Calculated properties

Task: estimate the DFT (LDA) result for Li2CdGeS2Se2 (space group C2).
Answer: calculated E<sub>g</sub> 1.73 eV